RPBE//rev-vdW-DF2 gives MoCl4* → MoCl3* + Cl* on Mo(110) already carrying 14.3 × 10¹⁴ Al adatoms/cm² (simulation cell of 1.12 nm² in the surface plane) (remark: further bonds break past the saddle) an ETS relative to the gas-phase reactant of -1.54 eV and a TS energy shift, covered minus clean surface, gas-referenced of 1.89 eV.
PBEsol on r2SCAN geometries gives the recoil ejection of HfCl from the surface of a-HfO2 with OH at 6.7 per nm², then chlorine-substituted (Cl for OH, 1.7 per nm²) (outward kick normal to the surface on all of HfCl including shared ligands, 6 Hf-O and 1 Cl-Hf bonds to the surface, Hf 3.57 Å below the highest atom, A = 1.19 nm², T = 0 K) (remark: not checked against measurements; a learned potential made the glass) an E_removal (neutral HfCl to infinite separation, unrelaxed) of 21.75 eV.